{"formula": "tetragonal Br₆KRbSe", "sg": "I4̄m2", "xc": "HSEsol", "remark": "doubtful: it includes the strain energy of another functional's geometry", "mixing energy relative to K₂SeBr₆ and Rb₂SeBr₆ in the Fm3̄m structure [meV per atom]": 0.385}